trigonal Al3 Ni2 (space group P3̄m1, #164), O at a vacancy trap on the Al sublattice, the lowest of the inequivalent Al sites, O next to 3 Al, one Ni atom moved from its own site to a site of Al, including the vacancy's formation, O taken from H2O with release of H2, removed Al referred to the pure element / PBEsol on rescaled r2SCAN geometries (remark: not checked against measurements) / E_sol (no ZPE) 2.43 eV / impurity solution energy after r2SCAN zero-point correction 2.21 eV
CH₂CCHCH(a) → C₂H₂(a) + CH₂C(a) on the iridium (111) surface / optB88-vdW//rev-vdW-DF2 (remark: the same calculation in rev-vdW-DF2 missed its lab check) / Ea from the adsorbed reactant 1.05 eV
gaseous OF2⁻, doublet, much stretched, anion of: oxygen difluoride / ωB97X-D3(BJ) / Hirshfeld charge of the oxygen atom -0.23 e / least positive Hirshfeld partial charge among the fluorine atoms -0.58 e / most positive stockholder (Hirshfeld) charge of any F atom -0.19 e / Hirshfeld atomic spin population of oxygen 0.60 / lowest Hirshfeld spin population (Nα − Nβ) on one F atom 0.04 / maximum Hirshfeld Nα − Nβ on one F atom 0.36
gas-phase reaction Fe(C6H6)(cod) → Fe(cod) + C6H6, cod: 1,5-cyclooctadiene / a collision-limit estimate on r2SCAN-D4//PBE0-D3(BJ) (remark: not checked against measurements; a ground state's spin is unsure) / upper limit of log10 k∞ (k∞ in s⁻¹) at 200 °C -1.6 / upper limit of log10 k∞ (k∞ in s⁻¹) at 300 °C 2.2 / upper limit of log10 k∞ (k∞ in s⁻¹) at 400 °C 4.9
*Al(C₂H₅)F₂ → *Al(C₂H₅)F + *F on Al₃Ti(110) (Al-terminated) / rev-vdW-DF2 (remark: this method puts whole depositions too far uphill) / ΔE_rxn (species adsorbed separately) 0.46 eV
polar orthorhombic (Pca21) Hf0.5Zr0.5O2 with Ca on 6.25% of the cation sites and compensating vacancies on 3.12% of the O sites, (111) film at -2% biaxial strain, one quasi-random Hf15Zr15Ca2O62 cell, single domain, axis 1 the long one and 3 along the polarization as counted from fluorite / r2SCAN+rVV10 (remark: not checked against measurements) / piezoelectric coefficient e33 -1.81 C m⁻² / piezoelectric coefficient e31 -0.60 C m⁻² / piezoelectric coefficient e32 -1.91 C m⁻² / piezoelectric coefficient e15 -0.13 C m⁻² / piezoelectric coefficient e24 0.62 C m⁻²
Ru2Si (space group Pnma), Si vacancy / RPBE + dilute-defect thermodynamics (remark: not checked against measurements) / effective defect formation energy in the stoichiometric compound at low temperature 2.62 eV
amorphous HfO₂ surface bearing 6.7 OH groups per nm², reaction [C6H6N]* + HfCl4 → Cl* + [C6H6N]HfCl3 at a full inhibitor layer of aniline (bound by aniline + OH* → C6H6N* + H2O; 4.2 per nm²), 1.19 nm² cell / HSE06-D3(BJ)//r2SCAN+rVV10 (remark: not checked against measurements; one patch of a glass that a learned potential made) / energy of the adsorbed products relative to the separated reactants -1.06 eV / ΔE_rxn (separated reactants → separated products) 0.02 eV
ferroelectric LiNbO₃ (space group R3c, #161), interstitial Cr atom (Crᵢ) / HSE (remark: a lower state may be missing; less sure for a partly filled d or f shell; the host's gap is unsure; the guest may have taken a host atom's site; this method missed its lab check) / (4+/3+) transition level above the valence band 1.48 eV / (4+/3+) transition level below the conduction band 3.75 eV / (3+/2+) triple donor level above the valence band 4.34 eV / (3+/2+) triple donor level below the conduction band 0.89 eV
Ta at the coincidence interface of Mo(110) with N-terminated TiN(111), one solute atom per 0.98 nm², matched at 14:13 surface cells, rotated by 0.8°, TiN strained by 0.2% and -2.7% / RPBE (remark: the same calculation in r2SCAN missed its lab check; an idealized interface, with no sites tried inside the TiN; the fracture surfaces are metastable) / Rice-Wang strengthening energy per solute atom (positive = strengthening, negative = embrittling), solute remaining on the Mo surface 0.50 eV
the reaction MoI* → Mo* + I* on Si-terminated hexagonal MoSi2(10-11) / optB88-vdW//rev-vdW-DF2 (remark: this method puts whole depositions too far uphill; the surface itself rearranges) / ΔE_rxn (species adsorbed separately) 0.62 eV
cerium-doped HfO₂ in the polar Pca2_1 phase, Ce on 18.8% of cation sites, stress-free, one quasi-random Hf26Ce6O64 cell / r2SCAN+rVV10 / density 9.740 g/cm^3 / effective polar phonon frequency ω_eff 282 cm-1
polar Pca2₁ ZrO₂ containing Er on 12.5% of cation sites together with compensating O-site vacancies on 3.12% of O sites, stress-free, one quasi-random Zr28Er4O62 cell, single domain, axis 1 the long one and 3 along the polarization as counted from fluorite / HSE (remark: not checked against measurements; a more distorted form of the stress-free polar phase is lower) / piezoelectric coefficient e33 -0.77 C m⁻² / piezoelectric coefficient e31 -0.79 C m⁻² / piezoelectric coefficient e32 -1.14 C m⁻² / piezoelectric coefficient e15 -0.05 C m⁻² / piezoelectric coefficient e24 0.68 C m⁻²
amorphous oxide with a metal composition of In:Ga:Zn = 1:1:2, O atom (bonded to 2 In and 2 Zn; to 1 In and 2 Zn without the defect; 3.28 Å from the defect) at an O vacancy (charge +2; the missing O was bonded to 1 In, 1 Ga and 2 Zn; nearest metals Zn at 1.8 Å, In at 2.3 Å, Zn at 2.5 Å, Zn at 3.0 Å and Ga at 3.1 Å) / HSE06 on r2SCAN geometries (remark: such values missed their lab check; a learned potential made the glass; includes a lasting rearrangement of the glass) / nuclear quadrupole coupling constant C_Q of ¹⁷O 2.04 MHz
gas-phase reaction Zn(NMe2)2 + H2S → Zn(NMe2)(SH) + HNMe2 / transition-state theory on PBE0-D3(BJ) (remark: not checked against measurements; the reactants first form a complex; the barrier from the reactants' complex may be much higher) / log10 of the pseudo-first-order rate constant in s⁻¹ at 100 Pa of co-reactant and 200 °C 5.2 / log10 of the pseudo-first-order rate constant in s⁻¹ at 100 Pa of co-reactant and 300 °C 4.8 / log10 of the pseudo-first-order rate constant in s⁻¹ at 100 Pa of co-reactant and 400 °C 4.5
gas-phase DI process e⁻ + Si(SiH₃)F₃ → 2e⁻ + SiF₃⁺ + SiH₃ / PBE0-D3(BJ)//ωB97X-D3(BJ) (remark: not checked against measurements) / minimum energy thermochemically required for the reaction at 0 K 12.66 eV
amorphous In-Ga-Zn oxide (In:Ga:Zn = 3:1:2), Zn atom (bonded to 4 O; 3.35 Å from the defect) at interstitial H (charge -1; as H on metal; nearest metals Ga at 1.6 Å, In at 2.2 Å, Zn at 3.2 Å, Zn at 3.3 Å and Zn at 3.3 Å) / HSE06 on r2SCAN geometries (remark: such values missed their lab check; a learned potential made the glass; usually not the lowest form at this charge) / ⁶⁷Zn quadrupolar coupling constant C_Q 23.0 MHz
bare β-Ga2O3(010), reaction HfCl4 → HfCl3* + Cl* (dissociative adsorption), 1.37 nm² cell / ωB97M-V//r2SCAN+rVV10 (remark: not checked against measurements) / binding energy before reaction (negative if bound) -4.02 eV / ΔE_rxn from the separated reactants to the product -4.20 eV / reaction energy for the lowest-energy site found, from separated reactants to product -4.64 eV
gas-phase dissociation SeMe(SH) → Se(SH) + CH3 / ωB97M-V//ωB97X-D3(BJ) (remark: not checked against measurements) / bond dissociation energy at 0 K 2.38 eV
gas-phase reaction SiCl3OC(CH3)(CHC(CH3)(O)) → SiCl3OC(CH3)(CHC(CH2)(O)) + H / a collision-limit estimate on ωB97M(2)//PBE0-D3(BJ) with Lindemann falloff (remark: not checked against measurements) / log10 of an upper bound on the rate constant in s⁻¹ at 300 °C, in 100 Pa of N₂ -19.0
Si-C bond-breaking step in wet etching of low-k SiCOH (modeled by the SiF₃-CH₃ cluster) by H₃PO₄ in water, 3 further explicit waters, etchant at 1 mol/L, associative path / ωB97M-V/SMD//B3LYP-D4 (remark: this method missed its lab check) / Gibbs energy of activation at 25 °C taken as the largest increase from the reactants or any preceding minimum 161.1 kJ/mol / log10 k (Eyring, per bond, k in s⁻¹, 25 °C, 1 M etchant) -15.4 / log10 of the dilute-limit bimolecular TST rate constant per bond in M⁻¹ s⁻¹ at 25 °C -15.4
gas-phase dissociative electron attachment e⁻ + NsBu2 → CH3CH2CH(CH3)N + CH3CHCH2CH3⁻, parent molecule: di-sec-butylaminyl radical / B2GP-PLYP-D3(BJ)//ωB97X-D3(BJ) (remark: not checked against measurements) / minimum energy thermochemically required for the reaction at 0 K 3.33 eV
dried a-SiO₂ with strained, exposed Si atoms and 1.4 free OH groups per nm², C atom (in C3H6O; bonded to O and 2 C, and to O of the surface) of reacted acetone (inserted into a surface Si-O bond), coverage 0.69 per nm² / r2SCAN ΔSCF on r2SCAN+rVV10 geometries (remark: not checked against measurements; one small patch, and a learned potential made the glass; the surface is metastable, as it has a lower form; other products may be lower) / core-level C 1s binding-energy shift (relative to C bonded to O and 2 C in gaseous acetone) 0.40 eV / initial-state part of the C 1s shift (relative to C bonded to O and 2 C in gaseous acetone) 1.71 eV / final-state (screening) part of the C 1s shift (relative to C bonded to O and 2 C in gaseous acetone) -1.31 eV
orthorhombic P3 Pd3 Sr2 (space group Immm, #71), r2SCAN structure, axes a < b < c / HSE06 + Boltzmann transport with a constant mean free path (remark: the same calculation in r2SCAN missed its lab check; so anisotropic that a polycrystal's value can lie far from the mean) / apparent carrier density 1/(e·abs(⟨RH⟩)) at 295 K 1.21 ×10²² cm⁻³ / 295 K Hall mobility per nm of MFP 1.77 cm²/(V s)
third transition state in the aqueous cleavage of the Si-N bond of Si(SiH3)(NH2)2-NHSiH3 (a cluster model of silicon-rich nitride) by H3PO4, 3 further explicit waters, etchant at 1 mol/L, associative path; at this point: 3 H transfers / ωB97M-V/SMD//B3LYP-D4 / WBI of the Si–N bond to the leaving group 0.66 / net atomic charge of the silicon centre from intrinsic atomic orbitals 1.35 e / intrinsic atomic orbital (IAO) charge of the departing nitrogen -1.07 e
Ga-Sb bond breaking by H₃PO₄(aq) in GaSb modeled as a GaCl₂(H₂O)-SbH₂ cluster, 3 further explicit waters, etchant at 1 mol/L, direct path with no adduct / LC-ωPBE-D3(BJ)/SMD//B3LYP-D4 (remark: this method missed its lab check; a lower path may exist; the metal has fewer neighbors than in many solids, so may react far more easily than its film; the metal may hold too few waters; ωB97M-V's barriers on metals are below measured ones) / Gibbs free energy of activation ΔG‡ at 25 °C for the greatest climb from the reactants or any previously reached minimum (whether or not on the path) 113.0 kJ/mol / log10 k (Eyring, per bond, k in s⁻¹, 25 °C, 1 M etchant) -7.0
Ge(110) surface with all other surface sites capped by H, reaction GeCl4(g) → GeCl3* + Cl* (dissociative adsorption) at two bonded surface atoms (bare Ge and bare Ge), 1.36 nm² cell / rev-vdW-DF2//r2SCAN+rVV10 (remark: not checked against measurements) / binding energy before reaction (negative if bound) -0.35 eV / ΔE_rxn from the separated reactants to the product -1.94 eV
tetragonal (P42/nmc) HfO2 with Si on 6.25% of the cation sites, clamped to the polar phase's (001) plane at +3% biaxial strain, in its own lowest orientation, one quasi-random Hf30Si2O64 cell / r²SCAN (remark: the same calculation in r2SCAN+rVV10 missed its lab check; the tetragonal cell is distorted, and is tetragonal only on average) / mean static dielectric constant at fixed strain 18.6 / static κ normal to the film at fixed strain, in-plane fourfold axis 21.1 / smallest principal component of the clamped static dielectric tensor 14.9 / intermediate principal value of the clamped static dielectric tensor 19.4 / highest principal static k value at fixed strain 21.4
amorphous oxide with a metal composition of In:Ga:Zn = 4:1:1, hydroxyl's O at interstitial H (charge -1; with two electrons trapped on metals) / LAK ΔSCF on r2SCAN geometries (remark: a learned potential made the glass; without the cell's charged background, about 0.2 eV higher per unit of positive charge; some sites may ionize in a larger cell; some sites aren't minima in HSE06; some sites include a lasting rearrangement of the glass; most sites are probably less stable than at charge +1) / O 1s ⟨ΔEb⟩ over 16 sites (zero at the mean O binding energy of the film without defects) 1.20 eV / O 1s core-level binding energy shift relative to the O average in the defect-free film (minimum over 16 sites) 0.53 eV / XPS binding-energy shift of O 1s from the oxygen average in the defect-free film (highest value among 16 sites) 2.18 eV / average O 1s binding energy shift of the 3 O atoms coordinated by 2 In, with respect to the O average in the defect-free film 1.26 eV / O 1s core-level shift (CLS) from the mean O 1s binding energy of the defect-free film, averaged over the 3 sites with 2 In and 1 Zn nearest neighbours 0.72 eV / average O 1s binding energy shift of the 4 O atoms coordinated by 3 In, with respect to the O average in the defect-free film 1.38 eV
gaseous silicon tetrabromide (SiBr4), Si atom (bonded to 4 Br), isolated molecule / r2SCAN on r2SCAN+rVV10 geometries / initial-state Bader charge of Si (no core hole) 2.60 e / Q_Bader of Si (final state, incl. core-hole charge) 1.34 e
Ge–H bond scission by HF₂⁻(aq) in the GeH(GeH₃)₂-H cluster model of germanium, 6 further explicit waters, etchant at 1 mol/L, direct path with no adduct / ωB97M-V/SMD//B3LYP-D4 (remark: this method missed its lab check; the change with temperature is unreliable; ωB97M-V's barriers for Ge and SiGe are far above those from measured etch rates) / Gibbs energy of activation at 80 °C taken as the largest increase from the reactants or any preceding minimum 144.9 kJ/mol / log10 k (Eyring, per bond, k in s⁻¹, 80 °C, 1 M etchant) -8.6
gas-phase reaction Al(EtCp)Cl2 → Al(EtCp)Cl + Cl / CCSD(T)//PBE0-D3(BJ) (remark: not checked against measurements) / enthalpy of reaction at 298 K 469.9 kJ/mol